We ran HSE06 on Li2CuBN2 (P42/mnm) and found that its total (electronic + ionic) dielectric constant is 9.

We ran r2SCAN+D4 on HfNI (R-3m, No. 166) and found that its total (electronic + ionic) dielectric constant is 11.

When K₂Pd(CN)₄ (P2₁/c, No. 14) is calculated with HSE06, the total (electronic + ionic) dielectric constant is 5.

When Cs₂BeSiS₄ (C2, No. 5) is calculated with r2SCAN+rVV10, the total (electronic + ionic) dielectric constant is 7.

When BaGa2SiSe6 (P1) is calculated with r²SCAN, the total (electronic + ionic) dielectric constant is 13.

When LiCd₂BrCl₄ (P3m1, No. 156) is calculated with r2SCAN+D4, the total (electronic + ionic) dielectric constant is 7.

We ran r2SCAN+rVV10 on Rb₂P₃ (Fmmm, No. 69) and found that its total (electronic + ionic) dielectric constant is 7.

We ran r2SCAN+rVV10 on lanarkite-type Pb₂MoO₅ and found that its total (electronic + ionic) dielectric constant is 18.